{"compound": "4H-SiC", "system": "fluorine interstitial neighboring a fluorine interstitial, 4H polytype, charge -1, spin 1/2, about Cs symmetry, nucleus: C with 4 Si at 1.85 to 1.89 Å, 2.7 Å from the atom with the most spin", "method": "PBEsol on HSE06 geometries", "remark": "this charge is never the stable one", "carbon-13 contact hyperfine coupling [MHz]": 7.94, "¹³C anisotropic hyperfine parameter b (A∥ = a + 2b) [MHz]": 1.91, "integrated spin magnetization in the atom's Voronoi volume [electrons]": 0.016}